| crystal | case | theory | remark | result |
|---|---|---|---|---|
| V_O near the a-Al$_2$O$_3$/bixbyite-In$_2$O$_3$(001) interface | 7.2 Å into the bixbyite In2O3 from interface 2, at a site bonded to 4 In | HISS | one site in one model; the same calculation in HSE06 missed its lab check | spacing of the (q/q−1) and (q+1/q) charge transition levels, U_eff = ε(q/q−1) − ε(q+1/q), at q = +1 0.01 eV |
| diamond (111) face with all top-layer carbon atoms singly terminated by hydrogen | band of the antisymmetric Hf-N stretch of N bonded to two C and Hf (mixed with the torsion of CH3 bonded to N; skeletal bend at N bonded to two C and Hf; 2 modes per cell) at the reacting site after the step C-H* + Hf(NMe2)4 → C-Hf(NMe2)3* + HNMe2, 0.9 nm² cell | rev-vdW-DF2 | the product may have lower forms; less sure, as it couples to atoms that were held | mean harmonic wavenumber weighted by IR intensity 297 cm-1 |
| Ge(111) whose top-layer Ge atoms each carry one F | etch step (*Ge)3GeF + H2O(g) → (*Ge)3Ge(OH) + HF(g) (H2O replacing F), 1.25 nm² cell | transition-state theory on r²SCAN+rVV10 | this method missed its lab check on barriers | log10 of the reaction rate per free site (s⁻¹) from the gas at 1 Torr and 25 °C 0.0; log10 of the reaction rate per free site (s⁻¹) from the gas at 1 Torr and 250 °C 0.8; log10 of the reaction rate per free site (s⁻¹) from the gas at 1 Torr and 600 °C 1.3; log10(k/s⁻¹) from the adsorbed state at 25 °C 1.5; log10(k/s⁻¹) from the adsorbed state at 250 °C 5.9; log10(k/s⁻¹) from the adsorbed state at 600 °C 8.2 |
| CH2 adsorbed on Rh(111) precovered with 11.9 F per nm² | 1.01 nm² cell | rev-vdW-DF2 | - | nearest surface Rh distance from adsorbate C 2.02 Å; maximum C-H bond length within the adsorbate 1.11 Å |